Computed values

[DFT-r2SCAN] Ga2Os3Ni3Gd4 (C2/m): calculated band gap = 0.0 eV
[DFT-PBE] AuSm3O6 (P-1) (remark: 4f levels left out): calculated band gap = 1.8 eV